Calculated properties

Compound, Symmetry, Theory, Result
rhombohedral Cs6BaBr8, R-3, r2SCAN+rVV10, electron density of states mass 0.41 m_e; effective density of conduction states at 300 K 6.5e+18 per cm³; distance to the next conduction band 0.72 eV; hole mass 11 m_e; hole density of states mass 13 m_e; effective density of valence states at 300 K 1.2e+21 per cm³
monoclinic Mg5Zn, Cm, r2SCAN, elastic constant (C46) -0.6 GPa